{"compound": "L10 VIr", "space_group": "P4/mmm", "system": "Al substituting for V, 1 in 16", "method": "DFT (PBEsol)", "D(E) averaged from about 0.4 eV below to about 0.4 eV above EF [states/eV per atom]": 1.013}
{"compound": "ZrSc7Si", "space_group": "Fmm2", "method": "MS-B86bl", "D(E) averaged from about 0.4 eV below to about 0.4 eV above EF [states/eV per atom]": 1.410}
{"compound": "MnN", "space_group": "Fm-3m, no. 225", "system": "Br substituting for N, 1/16 substitution", "method": "DFT (r2SCAN)", "remark": "not the ground state", "D(E) averaged from about 0.4 eV below to about 0.4 eV above EF [states/eV per atom]": 0.475, "spin polarization near the Fermi level [%]": 19.07, "cell spin magnetic moment [μB]": 54.73, "maximum local spin moment [μB]": 3.506}
{"compound": "GeSiCSn", "space_group": "Cm, no. 8", "system": "Al substituting for Ge (site 1 of 3), 1/6 substitution", "method": "DFT (r2SCAN)", "D(E) averaged from about 0.4 eV below to about 0.4 eV above EF [states/eV per atom]": 0.125}
{"compound": "Fe3Pt2Ni5", "space_group": "P4/mmm, no. 123", "method": "HISS", "D(E) averaged from about 0.4 eV below to about 0.4 eV above EF [states/eV per atom]": 0.344, "spin polarization near the Fermi level [%]": -36.88, "maximum local spin moment [μB]": 3.441}
{"compound": "Sc2AsSb", "space_group": "P4/mmm", "system": "Bi substituting for As, 1 in 8", "method": "MGGAC", "D(E) averaged from about 0.4 eV below to about 0.4 eV above EF [states/eV per atom]": 0.120}
{"compound": "Mg3Zn8Al", "space_group": "R3m", "system": "Ca substituting for Mg (next to 1 Al, 3 Mg and 12 Zn), 8.33% Ca", "method": "DFT (PBEsol)", "remark": "doubtful", "D(E) averaged from about 0.4 eV below to about 0.4 eV above EF [states/eV per atom]": 0.292}
{"compound": "MoWCo3Pt4", "space_group": "Cm, no. 8", "method": "PBEsol+SOC", "D(E) averaged from about 0.4 eV below to about 0.4 eV above EF [states/eV per atom]": 0.915, "maximum local spin moment [μB]": 1.180, "maximum absolute m_orb over all atomic sites [μB]": 0.033}
{"compound": "HfSnS3Te", "space_group": "Cm", "system": "neutral Sn-on-S antisite (site 2 of 6), 24-atom cell", "method": "vdW-DF-C09", "D(E) averaged from about 0.4 eV below to about 0.4 eV above EF [states/eV per atom]": 0.191}
{"compound": "HfSnS2Te2", "space_group": "Imma, no. 74", "system": "neutral antisite Sn on the Te sublattice, supercell size: 24 atoms", "method": "DFT (PBEsol)", "D(E) averaged from about 0.4 eV below to about 0.4 eV above EF [states/eV per atom]": 0.307}
{"compound": "Hf2Ti5N7", "space_group": "R-3m, no. 166", "system": "P substituting for N (site 4 of 4), 4.76% P-doped", "method": "r2SCAN+rVV10", "D(E) averaged from about 0.4 eV below to about 0.4 eV above EF [states/eV per atom]": 0.386}
{"compound": "NbNi7", "space_group": "P-6m2, no. 187", "system": "Au substituting for Ni (site 3 of 3), 1/21 substitution", "method": "hybrid DFT (HSE06)", "D(E) averaged from about 0.4 eV below to about 0.4 eV above EF [states/eV per atom]": 0.586}